Simulation summary

crystal & system & functional & remark & result \\
\hline
O-deficient site (V_O) with added S close to the a-Al$_2$O$_3$/a-InGaZnO$_4$ interface & 0.7 Å deep in a-InGaZnO$_4$, measured from interface 2 & HSE06 & one site in one model; a metastable level; the glass itself may hold the carrier; the passivant doesn't stay bonded at the defect; includes a wider rearrangement of the stack; an unsure charge correction; its depth differs with its charge; this method missed its lab check & transition level above valence band of amorphous InGaZnO4 (+5/+4) 1.75 eV \\
near-interfacial (V_O + NH) defect in a-SiO$_2$/a-InGaZnO$_4$ heterostructure model 2 & 1.7 Å deep in a-SiO$_2$, measured from interface 1 & TASK & one site in one model; one charge is only metastable; the passivant doesn't stay bonded at the defect; includes a wider rearrangement of the stack; its rebonding leaves an atom further out short of a bond; the same calculation in HSE06 missed its lab check & transition level above valence band of amorphous InGaZnO4 (+4/+3) -1.27 eV \\